{"formula": "cadmium telluride", "case": "mercury substitutional on cadmium (Hg_Cd), charge 0, atom: Te with 3 Cd at 2.84 Å and 1 Hg at 2.85 Å, 2.8 Å from the defect", "xc": "r2SCAN", "net Bader charge on Te in the ground state [e]": -0.49, "change in Te Bader charge relative to the perfect crystal [e]": 0.11}
{"formula": "aluminum arsenide", "case": "hydrogen-tellurium pair (H_i–Te_As), charge 0, atom: Te with 4 Al at 2.66 to 3.13 Å, part of the defect", "xc": "r2SCAN", "net Bader charge on Te in the ground state [e]": -1.36}